Simulation summary

| crystal | case | method | remark | Bader charge of Ru (ground state) [e] | Bader charge of Ru (with the core hole, counting its charge) [e] | range of the initial-state Ru 3d5/2 shifts over the like atoms (highest less lowest) [eV] |
|---|---|---|---|---|---|---|
| bare RuAl(110) surface | surface Ru atom (bonded to 6 Al and 4 Ru, and to Cl of the adsorbate; level with the adsorbate-free surface's top heavy atom; one of 3 alike) beside reacted WOCl4 (split into Cl3OW (on Al and Ru) and Cl (on Al and Ru)), at a coverage of 1.00/nm² | r2SCAN on r2SCAN+rVV10 geometries | other products may be lower | -1.62 | -1.49 | 0.15 |
| Ru(0001), with a quarter layer of O in hcp hollows (2×2) | surface Ru atom (bonded to O and 9 Ru, and to I of the adsorbate; 1.1 Å below the adsorbate-free surface's top heavy atom; one of 3 alike) beside intact adsorbed TiI4, coverage 0.99 per nm² | r2SCAN on r2SCAN+rVV10 geometries | partly dissociated, with a bond stretched by over 18%; at best metastable, as a reacted form is lower; a bond of the surface opens | 0.24 | -0.07 | 0.09 |